Calculated properties

A nitrogen-on-oxygen substitution adjacent to a nitrogen-on-oxygen substitution in β-gallium oxide (charge state +1, S = 1/2, on two O sites coordinated by 3 and 3 Ga at average distances of 1.87 and 1.87 Å respectively, approximately C_2h symmetry) was studied in PBEsol on HSE06 geometries (remark: this charge is never the stable one), where its net unpaired spin on all gallium atoms combined equals 0.10 electrons, its net unpaired spin on all nitrogen atoms combined equals 0.69 electrons and its net unpaired spin on all oxygen atoms combined equals 0.21 electrons.
Within PBEsol on HSE06 geometries, a gallium interstitial in GaN (gallium nitride) (charge state +2, total spin 1/2, approximate point group C3v) is found to have a net unpaired spin on all gallium atoms combined of 0.44 electrons and a net unpaired spin on all nitrogen atoms combined of 0.56 electrons.
Within r2SCAN on HSE06 geometries, Mn on Ga's site in InGaZnO4 (P2/m) (Ga and Zn ordered in rows, charge +1, spin 3/2, about Cs symmetry) is found to have a net unpaired spin on all gallium atoms combined of 0.02 electrons, a net unpaired spin on all indium atoms combined of 0.01 electrons, a net unpaired spin on all manganese atoms combined of 2.78 electrons, a net unpaired spin on all oxygen atoms combined of 0.18 electrons and a net unpaired spin on all zinc atoms combined of 0.01 electrons.